- Al4Ga2N3P3 (P3m1), Te-on-P substitution (next to 4 Ga), 1 out of 12: PET-MAD-S 1.6 (machine-learned potential) ΔE_sub 1.19 eV
- SnAgNb4C2 (P-6m2), neutral Ag vacancy, 32-site supercell: HSE12s electronic density of states near the Fermi level (within about 0.4 eV) 0.456 states/eV per atom
- CaI2 (R-3m), Se substituting for I, 1 in 24: B1WC computed width of the largest electronic gap close to EF 3.028 eV, computed occupied-unoccupied gap 1.512 eV, total spin magnetic moment of the cell 1 μB; vs measured: undoped CaI2 (P-3m1): band gap = 6.0 eV
- Al2GeSe(110) (I-42d), 4.1 Å thin film: PBEsol ionization energy 5.23 eV
- MgFr2H4 (I4/mmm), neutral H interstitial, 35-site supercell: PBEsol computed width of the largest electronic gap close to EF 2.335 eV, computed occupied-unoccupied gap 0.278 eV
- CaIrSn (P4/nmm), (100) surface, 11.0 Å film: LDA electronic density of states near the Fermi level (within about 0.2 eV) 0.559 states/eV per atom
- MoVS3Se (Pm): r²SCAN+D3(BJ) volume per atom 18.2 Å³ per atom
- Zn6AgAu8, (0001) surface slab, film thickness ~11 Å, plane indexed on the ordered lattice, Pd replacing the outermost Au atoms: HSE06 (remark: doubtful: the k-mesh, or the interpolation on it, may be too coarse) work function 4.62 eV